Computed values

Task: estimate the r2SCAN result for (Li, Ga)-codoped ZnO in the rocksalt structure (25% and 25% of cation sites, respectively) (zero external stress, random alloy modelled by one Zn$_{24}$Li$_{12}$Ga$_{12}$O$_{48}$ SQS) (remark: the same calculation in HSE06 missed its lab check).
Answer: theoretical E$_{gap}$ (counting any defect levels) 2.3 eV

Q: What does r2SCAN give for tetragonal (P42/nmc) Hf0.5Zr0.5O2 with Ca on 3.12% of the cation sites and Ta on 6.25% of the cation sites (stress-free, one quasi-random Zr15Hf14Ta2CaO64 cell) (remark: not checked against measurements; the tetragonal cell is distorted, and is tetragonal only on average)?
A: The theoretical E$_{gap}$ (counting any defect levels) is 4.2 eV.